DFT results

WC predicts that Ga4Al2N3As2P (#146) has a N(E) within ~0.4 eV of E_F of 0.114 states/eV per atom.